Simulation summary

Neutral Hᵢ in ordered Sn₀.₂₅Ge₀.₇₅ (P3m1, No. 156) (Ge-rich case, periodic cell with 32 atoms) was studied in AM05 (remark: doubtful: it includes the strain energy of another functional's geometry), where its defect formation energy equals 0.90 eV.
Neutral Snᵢ in K₅SnAs₃ (P2₁/c, No. 14) (36-atom cell, chemical potentials of the pure elements) was studied in GGA-PBEsol, where its defect formation energy equals 1.26 eV.
Neutral B_As in cubic boron arsenide (As-rich case, periodic cell with 54 atoms) was studied in PET-OMat-S+D3(BJ) (machine-learned potential), where its defect formation energy equals 2.02 eV.
Neutral V_Te (3-fold site) in antimony telluride (R3̄m, No. 166) (biaxially strained by -1% in the (0001) plane, supercell of 35 atoms, antimony-rich) was studied in PET-OMat-S+D3(BJ) (machine-learned potential), where its defect formation energy equals 1.13 eV.
Within r2SCAN meta-GGA, neutral Ga_Sc in ScInGa₂Se₆ (P3̄m1, No. 164) (40-atom cell, chemical potentials of the pure elements) (remark: doubtful: it includes the strain energy of another functional's geometry) is found to have a defect formation energy of 2.71 eV.
Within DFT-LDA, neutral V_S (site 3 of 4) in ordered W₀.₅Mo₀.₅S₂ (P3̄m1, No. 164) (48-atom cell, chemical potentials of the pure elements) (remark: doubtful: it includes the strain energy of another functional's geometry) is found to have a defect formation energy of 3.42 eV.
Within r2SCAN meta-GGA, neutral V_K in potassium hexafluorotitanate (P3̄m1, No. 164) (27-atom cell, chemical potentials of the pure elements) (remark: doubtful: it includes the strain energy of another functional's geometry) is found to have a defect formation energy of 7.84 eV.
Within GGA-PBEsol, neutral V_Ti (next to 2 C and 4 N) in Ti₅CN₄ (C2/m, No. 12) (30-atom cell, chemical potentials of the pure elements) is found to have a defect formation energy of 4.85 eV.
Neutral Cᵢ in MgAl₃B₈ (Pmmm, No. 47) (48-atom cell, chemical potentials of the pure elements) was studied in GGA-PBE (remark: doubtful: it includes the strain energy of another functional's geometry), where its defect formation energy equals 3.49 eV.
Within r2SCAN meta-GGA, neutral V_Si (site 3 of 4) in ordered Si₀.₅Ge₀.₅ (P1, No. 1) (Ge-rich case, periodic cell with 32 atoms) (remark: doubtful: it includes the strain energy of another functional's geometry) is found to have a defect formation energy of 2.81 eV.
Neutral V_K in ordered Cs₀.₅K₀.₅Br (R3̄m, No. 166) (28-atom cell, chemical potentials of the pure elements) was studied in GGA-PBE, where its defect formation energy equals 4.65 eV.
Within GGA-PBEsol, neutral V_Hf in Hf₃Ru₃BiAs₂ (P3, No. 143) (27-atom cell, chemical potentials of the pure elements) is found to have a defect formation energy of 1.03 eV.
Within GGA-PBE, neutral Cᵢ in Hf₂TiC₃ (P3̄m1, No. 164) (24-atom cell, chemical potentials of the pure elements) (remark: doubtful: it includes the strain energy of another functional's geometry) is found to have a defect formation energy of 2.97 eV.
Neutral P_Cd (3-fold site) in KCd₄P₃ (R3̄m, No. 166) ((0001) biaxial strain ε = -3%, 32-atom cell, relative to the pure elements) was studied in PET-OMat-S+D3(BJ) (machine-learned potential), where its defect formation energy equals 1.11 eV.
Within GGA-PBEsol, neutral La_Y (site 3 of 3) in LaY₃O₆ (P3m1, No. 156) (30-atom cell, chemical potentials of the pure elements) is found to have a defect formation energy of 0.43 eV.
Neutral V_In (site 2 of 2) in In₂AlN₃ (P3m1, No. 156) (24-atom cell, chemical potentials of the pure elements) was studied in GGA-PBEsol (remark: doubtful: the cell isn't fully relaxed), where its defect formation energy equals 6.08 eV.